First-principles data

r2SCAN+rVV10 run on vitreous Na2Si2O5, reaction Na-O + HF → Na-F + H-O of one molecule with one Na-O bond, at one 2.39 Å bond picked as typical, with the attacked Na bonded to 4 O, and the leaving O to 1 Si and 5 Na at angles of 80°, 81°, 105°, 117° and 155° to the bond, in the product (remark: a learned potential made the glass; other bonds change too; the molecule falls apart with no barrier) finished: QTAIM charge of the attacked Na center = 0.89 e, leaving O Bader charge = -1.55 e, Bader effective charge of the F atom originating from the molecule = -0.84 e, net atomic charge of the transferred H from Bader analysis = 0.69 e